Calculated properties

Task: estimate the an optimally tuned hybrid (PBE-based) result for ZnAl₆As₄Se₄ (#121).
Answer: tuned SR EXX fraction 37.3 % and spread of the Wannier function used for tuning 2.39 Å²